{"formula": "HfYN2", "sg": "#166", "case": "dilute-limit La incorporation", "xc": "r²SCAN", "lanthanum heat of solution [eV]": -0.74, "solution energy of La referenced to its chemical potential at saturation [eV]": 0.56, "volume change per La solute atom [Å³]": 6.6}
{"formula": "Hf6N5", "sg": "#12", "case": "dilute-limit La incorporation", "xc": "r²SCAN", "lanthanum heat of solution [eV]": 1.65, "solution energy of La referenced to its chemical potential at saturation [eV]": 1.65, "volume change per La solute atom [Å³]": 11.0}
{"formula": "RhNb2Hf2", "sg": "#139", "case": "dilute-limit La incorporation", "xc": "r²SCAN", "lanthanum heat of solution [eV]": 1.42, "solution energy of La referenced to its chemical potential at saturation [eV]": 1.48, "volume change per La solute atom [Å³]": 8.8}